Calculated properties

Crystal	Space group	System	Method	Remark	Result
tetragonal ordered Mg0.6Zn0.4S	I4/mmm, no. 139	neutral sulfur vacancy (V(S)) (next to 4 Mg and 2 Zn), 50-atom cell	DFT-PBEsol	doubtful	computed highest occupied to lowest unoccupied eigenvalue gap 0.122 eV
triclinic ordered InP0.125Sb0.875	P1, no. 1	neutral phosphorus self-interstitial (P(i)), 32-atom cell	SCAN	-	computed highest occupied to lowest unoccupied eigenvalue gap 0.000 eV
trigonal ordered W0.5Mo0.5S1.75Te0.25	P3m1, no. 156	sulfur-site arsenic (As(S)) (site 5 of 7), 1 in 21	HSEsol	-	computed highest occupied to lowest unoccupied eigenvalue gap 0.000 eV
rhombohedral ordered Ge0.9Si0.1	R3m, no. 160	silicon-site aluminum (Al(Si)), 1 in 4	DFT-PBEsol	-	computed highest occupied to lowest unoccupied eigenvalue gap 0.000 eV
Mo4S5Te3	P3m1	-	HSEsol	-	computed highest occupied to lowest unoccupied eigenvalue gap 0.144 eV
cubic Mg2CoO4	Fd-3m, no. 227	cobalt-site palladium (Pd(Co)), 1 in 4	DFT-PBE	doubtful	computed highest occupied to lowest unoccupied eigenvalue gap 0.000 eV
orthorhombic CdO	Cmc2_1, no. 36	cadmium-site indium (In(Cd)), under +1% of biaxial strain in the (11-20) plane, 12.5% In	DFT-PBEsol	-	computed highest occupied to lowest unoccupied eigenvalue gap 0.000 eV
trigonal Ga3PAsSb	P3m1, no. 156	gallium-site tin (Sn(Ga)) (next to 1 As and 3 P), 1 in 12	DFT-PBE	-	computed highest occupied to lowest unoccupied eigenvalue gap 0.000 eV
In3GaPAs3	R3m	-	DFT-r2SCAN	-	computed highest occupied to lowest unoccupied eigenvalue gap 0.000 eV
tetragonal LiScCoH5	P4/nmm, no. 129	-	DFT-PBE	-	computed highest occupied to lowest unoccupied eigenvalue gap 0.199 eV; computed largest Eg near the Fermi energy 0.245 eV
hexagonal TiSiC2	P6_3mc, no. 186	carbon-site arsenic (As(C)) (next to 1 Si and 3 Ti), 1 in 16	PBE0	-	computed highest occupied to lowest unoccupied eigenvalue gap 1.321 eV; net spin magnetic moment per cell 1 μ_B; highest spin magnetic moment among all atomic sites 0.170 μ_B
Ge7Si3	Cm	neutral Ge vacancy (site 1 of 4), 30-atom cell	DFT-PBE	-	computed highest occupied to lowest unoccupied eigenvalue gap 0.000 eV